DFT results

## Cl elimination from Mo((CH₃)₃CN)2Cl₂* to Mo((CH₃)₃CN)2Cl* + Cl* on the B-covered (24.0 per nm²) (110) face of molybdenum, simulation cell of 1.75 nm² in the surface plane
harmonic transition-state theory on optB88-vdW//rev-vdW-DF2 results
remark: the same calculation in rev-vdW-DF2 missed its lab check on clean surfaces' barriers; the barrier may be far too high, as the path may not begin at the reactant's lowest pose; the search may have missed a lower arrangement of the layer; no saddle was found on the path; may be too fast, as any rise to the separated fragments isn't counted
log10 of the reactive sticking probability at 300 °C: 0.0

## reaction N2H4* → 2 NH2* on Rh(111) precovered with 2.5 Me-amd per nm², 1.57 nm² cell, Me-amd: N,N'-dimethylacetamidinate
harmonic transition-state theory on optB88-vdW//rev-vdW-DF2 results
remark: the same calculation in rev-vdW-DF2 missed its lab check on clean surfaces' barriers; any barrier to entering the layer is left out
log10 of the probability of reaction per impinging gas molecule at 300 °C, provided the layer does not block it: 0.0

## H₂O* → OH* + H* on Ir(211) precovered with 1.6 hfac nm⁻², 1.82 nm² cell, hfac: hexafluoroacetylacetonate
harmonic transition-state theory on optB88-vdW//rev-vdW-DF2 results
remark: the same calculation in rev-vdW-DF2 missed its lab check on clean surfaces' barriers; any barrier to entering the layer is left out
log10 of the probability of reaction per impinging gas molecule at 300 °C, provided the layer does not block it: -1.2

## reaction Co(acac)3* → Co(acac)2* + acac* on Co/Si-terminated CoSi(100) precovered with 14.1 Si per nm², 1.56 nm² cell, acac: acetylacetonate
harmonic transition-state theory on optB88-vdW//rev-vdW-DF2 results
remark: the same calculation in rev-vdW-DF2 missed its lab check on clean surfaces' barriers; may be too fast, as any rise to the separated fragments isn't counted
log10 of the reactive sticking probability at 300 °C: 0.0

## reaction Al(C2H5)3* → Al(C2H5)2* + C2H5* on Al-terminated θ-CuAl2(001) precovered with 3.3 (Cp) per nm², simulation cell of 1.83 nm² in the surface plane
harmonic transition-state theory on RPBE//rev-vdW-DF2 results
remark: the surface itself rearranges; the layer rearranges into a higher form than its reference, and a lower one may exist; the search may have missed a lower arrangement of the layer; the barrier may be far too high, as the top wasn't joined to the reactant; getting through the layer probably has a higher barrier; no saddle, as the path falls straight to the products; may be too fast, as any rise to the separated fragments isn't counted
log10 of the probability of reaction per impinging gas molecule at 300 °C, provided the layer does not block it: -32.0

## the reaction Al(CH3)2Cl* → Al(CH3)2* + Cl* on Al-terminated RuAl(100) precovered with 16.7 O per nm², 1.07 nm² cell
harmonic transition-state theory on r²SCAN+rVV10//rev-vdW-DF2 results
remark: the same calculation in rev-vdW-DF2 missed its lab check on clean surfaces' barriers; the layer has a lower arrangement that the search missed; the surface itself rearranges; counts from the reactant's rearranged layer; any barrier to entering the layer is left out; may be too fast, as any rise to the separated fragments isn't counted
log10 of the probability of reaction per impinging gas molecule at 300 °C, provided the layer does not block it: 0.0

## the reaction HCOOH* → HCOO* + H* on Ru(0001) precovered with 5.9 CO per nm², 1.02 nm² cell
harmonic transition-state theory on RPBE//rev-vdW-DF2 results
remark: any barrier to entering the layer is left out
log10 of the probability of reaction per impinging gas molecule at 300 °C, provided the layer does not block it: -7.9

## surface step HI_ads → H_ads + I_ads on tetragonal MoSi₂(112) (Si-terminated) with 6.5 I per nm² preadsorbed, simulation cell of 1.24 nm² in the surface plane
harmonic transition-state theory on r²SCAN+rVV10//rev-vdW-DF2 results
remark: the same calculation in rev-vdW-DF2 missed its lab check on clean surfaces' barriers; the layer has a lower arrangement that the search missed; the surface itself rearranges
log10 of the probability of reaction per impinging gas molecule at 300 °C, provided the layer does not block it: -2.9